{"compound": "wurtzite zinc telluride", "space_group": "No. 186", "system": "B4-type starting model", "method": "r2SCAN", "total energy with respect to the P63mc structure (form 1) [meV atom⁻¹]": 2.93}